First-principles data

## rock salt CaSe (001) (space group Fm-3m), 11.9 Å thick film
BLYP results
remark: doubtful: it includes the strain energy of another functional's geometry
surface energy: 0.26 J/m2

## NiFe (space group R-3m), (11-20) surface, 3.7 Å film
DFT-PBEsol results
surface energy: 2.63 J/m2

## GaAlNAs (11-20) (space group R3m), 3.5 Å thick film
DFT-PBE results
surface energy: 0.11 J/m2

## TiHfCN (110) (space group P4/mmm), 6.7 Å thick film
DFT-PBE results
remark: doubtful: it includes the strain energy of another functional's geometry
surface energy: 1.29 J/m2

## AlInO3 (11-20) (space group R3c), 5.2 Å thick film
DFT-PBE results
surface energy: 1.08 J/m2

## BeSnAs2 (space group R3m), (11-20) surface, 5.9 Å film
DFT (LDA) results
surface energy: 0.83 J/m2

## LaCu2Si2 (space group I4/mmm), (100) surface, 6.2 Å film
DFT-PBEsol results
remark: doubtful: it includes the strain energy of another functional's geometry
surface energy: 1.79 J/m2

## CdSiBi2 (110) (space group I-42d), 11.5 Å thick film
DFT-PBEsol results
surface energy: 0.39 J/m2